Simulation summary

cristobalite-like GeSe₂ [I4̄2d], Li interstitial by HSE06 => r_min(Li–Se), charge state q = +1 2.54 Å
alpha-GeSe [Pnma], Li interstitial by DD-RSH-CAM (remark: this charge state isn't settled) => r_min(Li–Se), charge state q = -1 2.41 Å